Task: estimate the PET-OMat-S (machine-learned potential) result for FeCoGaSi (space group F$\bar{4}$3m).
Answer: lowest zone-center optical phonon frequency (negative if imaginary) 237.6 1/cm

Q: What does SevenNet-0 (machine-learned potential) give for Hg2Zn3Se5 (space group Imm2)?
A: The lowest zone-center optical phonon frequency (negative if imaginary) is 26.17 1/cm.

Task: estimate the rVV10 result for Ga$_{4}$Se$_{3}$S (space group C2/m).
Answer: lowest zone-center optical phonon frequency (negative if imaginary) 17.87 1/cm

Task: estimate the MACE-MPA-0 (machine-learned potential) result for Y$_{4}$SiAs$_{2}$Se (space group I$\bar{4}$m2).
Answer: lowest zone-center optical phonon frequency (negative if imaginary) 84.83 1/cm

Task: estimate the PET-OMat-S (machine-learned potential) result for Cr$_{3}$CN (space group Cmcm).
Answer: lowest zone-center optical phonon frequency (negative if imaginary) 121.3 1/cm

Q: What does GGA-PBEsol give for Nb$_{2}$Ti$_{3}$C$_{5}$ (space group C2/m)?
A: The lowest zone-center optical phonon frequency (negative if imaginary) is 197.3 1/cm.

Q: What does GGA-PBEsol give for TaNb2Co9 (space group R-3m)?
A: The lowest zone-center optical phonon frequency (negative if imaginary) is 113.8 1/cm.

Q: What does PET-OMAD-S (machine-learned potential) give for HfNbIn (space group I4mm)?
A: The lowest zone-center optical phonon frequency (negative if imaginary) is 137.8 1/cm.

Task: estimate the PET-OMat-S (machine-learned potential) result for TaW$_{6}$ (space group R$\bar{3}$).
Answer: lowest zone-center optical phonon frequency (negative if imaginary) 133.5 1/cm

Q: What does GGA-PBEsol give for Tl$_{2}$MnSiSe$_{4}$ (space group I$\bar{4}$2m) (remark: not the ground state)?
A: The lowest zone-center optical phonon frequency (negative if imaginary) is 17.73 1/cm.

Q: What does SevenNet-l3i5 (machine-learned potential) give for VTiSi$_{4}$ (space group F222)?
A: The lowest zone-center optical phonon frequency (negative if imaginary) is 129.8 1/cm.

Q: What does GGA-PBEsol give for Ba$_{4}$PtAg$_{2}$ (space group C2/m)?
A: The lowest zone-center optical phonon frequency (negative if imaginary) is 45.01 1/cm.

Task: estimate the GGA-PBEsol result for HfFeIrGa (space group F$\bar{4}$3m).
Answer: lowest zone-center optical phonon frequency (negative if imaginary) 181.4 1/cm

Q: What does PET-OMat-S (machine-learned potential) give for Ba$_{4}$CaTe$_{5}$ (space group R$\bar{3}$m)?
A: The lowest zone-center optical phonon frequency (negative if imaginary) is 33.22 1/cm.

Q: What does SevenNet-0 (machine-learned potential) give for MnPd$_{8}$ (space group I4/mmm)?
A: The lowest zone-center optical phonon frequency (negative if imaginary) is 86.16 1/cm.

Task: estimate the MACE-MPA-0 (machine-learned potential) result for Mn$_{2}$SbVO$_{6}$ (space group P2$_{1}$/c) (remark: not the ground state).
Answer: lowest zone-center optical phonon frequency (negative if imaginary) 70.92 1/cm